I-42d CuAlS2(110) on I-43d Bi4Ge3O12(110) by r²SCAN+rVV10 with HSE06 band edges (remark: this method missed its lab check) => conduction-band edge of CuAlS$_2$ above that of Bi$_4$Ge$_3$O$_{12}$ 0.95 eV
scrutinyite (lead(IV) oxide), p-type conduction by HSE06 + spin-orbit coupling => Seebeck coefficient S at room temperature and doping concentration 1e+18 cm⁻³ 502 μV K⁻¹, Seebeck coefficient S at room temperature and doping concentration 1e+19 cm⁻³ 425 μV K⁻¹, Seebeck coefficient S at room temperature and doping concentration 1e+20 cm⁻³ 238 μV K⁻¹, Seebeck coefficient S at room temperature and doping concentration 1e+21 cm⁻³ 96 μV K⁻¹
Rb$_2$NiAuBr$_6$ (I4/mmm, No. 139), 197Au Mössbauer spectrum by r²SCAN+rVV10 => gold quadrupole splitting Δ 0.04 mm/s, Au-site V$_{zz}$ 0.36 ×10²¹ V/m², EFG asymmetry parameter η at the Au site 0.00
Fe$_5$Co$_6$Ir (Cmmm, No. 65) by r²SCAN + spin-orbit coupling => magneto-crystalline anisotropy energy density K$_{MCA}$ 0.022 MJ/m³, magnetic anisotropy ΔE 0.0018 meV per magnetic atom
P-6m2 NbN(10-10) on P-43m Cu3NbSe4(100) by r²SCAN+rVV10 (remark: this method failed a lab check: work of separation) => work of interfacial separation 0.57 J/m²
TiV$_4$Al (Cmmm, No. 65) by r²SCAN + spin-orbit coupling => magneto-crystalline anisotropy energy density K$_{MCA}$ 0.033 MJ/m³, magnetic anisotropy ΔE 0.0046 meV per magnetic atom
LaPdScSe$_3$ (P2$_1$/m, No. 11) by GW (G₀W₀@HSE06) => calculated electronic band gap 0.4 eV
amorphous InGaZnO4, Si on O's site, mean over sites, Fermi level at the valence band's top, against Si and O2 molecules by r²SCAN (remark: the same calculation in HSE06 failed its lab check; a learned potential made the glass; only 1 of 6 sites gave a value) => formation energy in charge state -1 7.97 eV
Sr$_2$TiO(PO$_4$)$_2$ (Cc, No. 9), titanium interstitial, in the growth that favours it most by r²SCAN with HSE06 band edges (remark: further charges may be stable) => formation energy (charge +1, Fermi level at VBM) 0.19 eV
Hf$_3$Mo$_2$Au (P4/mmm, No. 123) by r²SCAN => magnitude of e²qQ/h at the Au site 376 MHz, max. NQR freq. (Au) 188 MHz
SrFeF5 (Immm) by r²SCAN + spin-orbit coupling => μ$_{orb}$ of Fe (spins ∥ [−0.14 1 0]) 0.012 Bohr magnetons, orbital moment μ$_L$ of Fe for spins parallel to the c axis 0.010 Bohr magnetons
Sr$_2$BiAlSe$_5$ (Cmc2$_1$, No. 36) by r²SCAN+rVV10 => root-mean-square displacement of Sr along one axis at 298 K 0.115 Å, root-mean-square displacement of Bi along one axis at 298 K 0.103 Å, root-mean-square displacement of Al along one axis at 298 K 0.102 Å, root-mean-square displacement of Se along one axis at 298 K 0.105 Å